molybdenum diffusion along the CSL heterointerface of Ir(111) and O-terminated low-quartz SiO$_{2}$(0001), periodic interface cell with 13:4 surface cells, 13.9° between the lattices, SiO$_{2}$ strain -0.4% × -0.4% | RPBE (remark: the same calculation in r2SCAN missed its lab check; an idealized interface; metastable, as the host can rebuild around the defect) | excess energy of interstitial or interstitialcy Mo over the most favorable Mo state there: 0.83 eV
α-quartz germanium(IV) oxide (space group P3$_{1}$21), P–Al defect pair ($\mathrm{P_{Ge}}$–$\mathrm{Al_{Ge}}$), charge +1, spin 1/2, about C1 symmetry, nucleus: Ge with 4 O at 1.73 to 1.75 Å, 3.99 Å from the atom with the most spin | PBEsol on HSE06 geometries (remark: HSE06, which gave the structure, may spread the hole too far) | ⁷³Ge quadrupolar coupling constant: 11.7 MHz | spin-up minus spin-down electron count in the atom's Voronoi cell: -0.001 electrons